DFT results

[PBE+D3] InGa2AlSb4 (Pm): V/N = 30.7 Å^3/atom